CrGaNbVO<sub>8</sub> in Cm by HLE17 → electron effective mass 3.48 m_e
GaAl<sub>2</sub>As<sub>3</sub> in P31m by DFT (LDA) → electron effective mass 0.09 m_e
Mn2OSe in I-42d by DFT-HSE06 (remark: not the ground state) → electron effective mass 0.15 m_e
NaAgLiRhH6 in F-43m by vdW-DF3-opt1 → electron effective mass 0.85 m_e
Sn<sub>2</sub>PtSSe<sub>5</sub> in P3m1 by r²SCAN+rVV10+SOC → electron effective mass 0.36 m_e
Li2AlH5 in P4/mmm by DFT (LDA) → electron effective mass 0.63 m_e
Rb2CuBi in Cmcm by DFT-PBEsol → electron effective mass 0.18 m_e
Ga3Al2N2P3 in I-4m2 by DFT-r2SCAN → electron effective mass 0.16 m_e
CsLi<sub>2</sub>P in R-3m by PBEsol+D3(BJ) → electron effective mass 0.25 m_e
AuCuGa<sub>2</sub>Se<sub>4</sub> in I-42m by HISS → electron effective mass 0.10 m_e
CdInPSe in R3m by DFT-PBEsol → electron effective mass 0.04 m_e
Li6AsSb in P-6m2 by TM → electron effective mass 0.28 m_e
HgZn4S3Se2 in R3m by DFT-r2SCAN → electron effective mass 0.13 m_e
Al<sub>4</sub>P<sub>2</sub>AsSb in Pmm2 by SCAN → electron effective mass 0.27 m_e
BeSiAs2 in Pna21 by PBEsol+D3(BJ) → electron effective mass 0.33 m_e
In<sub>3</sub>P<sub>2</sub>Sb in Cm by AK13 → electron effective mass 0.09 m_e
ZrSiN<sub>2</sub>O in Cc by mBJ → electron effective mass 2.48 m_e
K2CsNbO4 in I-4 by MVS → electron effective mass 0.60 m_e
CuZnScSe<sub>3</sub> in Cm by HISS (remark: doubtful) → electron effective mass 0.35 m_e
MgCd<sub>2</sub>ZnS<sub>4</sub> in R3m by WC → electron effective mass 0.16 m_e
SrAg2Se2 in I4/mmm by DFT (LDA) → electron effective mass 0.08 m_e
GaAl4P5 in I-4m2 by DFT-r2SCAN (remark: doubtful) → electron effective mass 0.33 m_e
Cd2Sn2S3Se in Cm by DFT-HSE06 → electron effective mass 0.44 m_e
Rb<sub>2</sub>AuBr in R-3m by SG4 → electron effective mass 0.40 m_e
Ba<sub>3</sub>SiSeS<sub>3</sub>O in R3m by DFT-r2SCAN → electron effective mass 0.71 m_e
AlGeP in P3m1 by DFT-PBEsol → electron effective mass 0.34 m_e
RbNaBr<sub>2</sub> in R-3m by DFT-r2SCAN → electron effective mass 0.36 m_e
MgCd2Zn5Te8 in P3m1 by DFT-PBEsol → electron effective mass 0.09 m_e
Na<sub>3</sub>TaS<sub>2</sub>Se<sub>2</sub> in Fmm2 by DFT-PBEsol → electron effective mass 1.48 m_e
La<sub>2</sub>Al<sub>2</sub>Se<sub>3</sub>S in Pm by mTASK → electron effective mass 0.49 m_e
Hg<sub>3</sub>Zn<sub>5</sub>S<sub>7</sub>Se in P3m1 by DFT-PBEsol → electron effective mass 0.07 m_e
Mg2Cd2SeTe3 in Fmm2 by DFT-PBEsol → electron effective mass 0.12 m_e